Simulation summary

ωB97M-V//ωB97X-D3(BJ) gives gaseous SbOBr3 (name: tribromooxoantimony) a Br-centred 4p character of the orbital holding the additional electron in the structurally relaxed anion of 54 %, a Sb-centred 5s character of the orbital holding the additional electron in the structurally relaxed anion of 24 %, an O-centred 2p character of the orbital holding the additional electron in the structurally relaxed anion of 11 %, a Sb-centred 5p character of the orbital holding the additional electron in the structurally relaxed anion of 8 % and an rms radius of the anion orbital holding the extra electron after geometry relaxation of 2.5 angstrom.